Si/Ce co-doped tetragonal HfO2 (P42/nmc) with 6.25% Si and 6.25% Ce on the cation sites, zero external stress, random alloy modelled by one Hf28Si2Ce2O64 SQS | HSE06 on r2SCAN+rVV10 geometries (remark: not checked against measurements; the tetragonal cell is distorted, and is tetragonal only on average) | highest occupied energy level vs. that of the polar Pca2_1 polymorph, aligned on the anions -0.15 eV | conduction-band offset relative to the polar Pca21 phase (anion-aligned) -0.26 eV
antipolar orthorhombic HfO2 (Pbca) with 12.5 cat.% Al, 6.25 cat.% Si and charge-compensating oxygen vacancies (3.12% of O sites), zero external stress, random alloy modelled by one Hf26Al4Si2O62 SQS | HSE06 on r2SCAN+rVV10 geometries (remark: not checked against measurements) | highest occupied energy level vs. that of the polar Pca2_1 polymorph, aligned on the anions 0.22 eV | conduction-band offset relative to the polar Pca21 phase (anion-aligned) 0.24 eV
P21/c HfO2 with La on 12.5% of the cation sublattice, compensating vacancies on 3.12% of the O sublattice and the dopants on neighbouring sites in a cluster, variable-cell relaxation to zero stress, Hf28La4O62 supercell | HSE06 on r2SCAN+rVV10 geometries (remark: not checked against measurements; the polar phase is strongly distorted) | highest occupied energy level vs. that of the polar Pca2_1 polymorph, aligned on the anions 0.06 eV | conduction-band offset relative to the polar Pca21 phase (anion-aligned) -0.27 eV
monoclinic Hf0.5Zr0.5O2, space group P21/c, with La on 12.5% and Mo on 6.25% of cation sites, zero external stress, random alloy modelled by one Hf13Zr13La4Mo2O64 SQS | HSE06 on r2SCAN+rVV10 geometries (remark: not checked against measurements; the monoclinic phase is strongly distorted) | highest occupied energy level vs. that of the polar Pca2_1 polymorph, aligned on the anions -0.05 eV | conduction-band offset relative to the polar Pca21 phase (anion-aligned) 0.03 eV
monoclinic (P21/c) Hf0.25Zr0.75O2 with Ca on 3.12% of the cation sites and compensating vacancies on 1.56% of the O sites, stress-free, one quasi-random Zr24Hf7CaO63 cell | HSE06 on r2SCAN+rVV10 geometries (remark: not checked against measurements) | highest occupied energy level vs. that of the polar Pca2_1 polymorph, aligned on the anions 0.01 eV | conduction-band offset relative to the polar Pca21 phase (anion-aligned) 0.16 eV
tetragonal P42/nmc Hf0.5Zr0.5O2 with Li substituting 6.25% of the cation sites and charge-compensating vacancies on 4.69% of the O sites, zero external stress, random alloy modelled by one Hf15Zr15Li2O61 SQS | HSE06 on r2SCAN+rVV10 geometries (remark: not checked against measurements; the polar phase is strongly distorted; the tetragonal cell is distorted, and is tetragonal only on average; nearer to cubic than to tetragonal) | highest occupied energy level vs. that of the polar Pca2_1 polymorph, aligned on the anions -0.02 eV | conduction-band offset relative to the polar Pca21 phase (anion-aligned) 0.01 eV
non-polar orthorhombic (Pbcn) Hf0.5Zr0.5O2 with Sc on 3.12% of the cation sites and H on 1.56% of the anion sites, stress-free, one quasi-random Zr16Hf15ScO63H cell | HSE06 on r2SCAN+rVV10 geometries (remark: not checked against measurements) | highest occupied energy level vs. that of the polar Pca2_1 polymorph, aligned on the anions -0.29 eV | conduction-band offset relative to the polar Pca21 phase (anion-aligned) 0.10 eV
antipolar orthorhombic (Pbca) ZrO2 with Tb on 6.25% of the cation sites and compensating vacancies on 1.56% of the O sites, stress-free, one quasi-random Zr30Tb2O63 cell | HSE06 on r2SCAN+rVV10 geometries (remark: not checked against measurements; 4f levels left out) | highest occupied energy level vs. that of the polar Pca2_1 polymorph, aligned on the anions -0.11 eV | conduction-band offset relative to the polar Pca21 phase (anion-aligned) -0.22 eV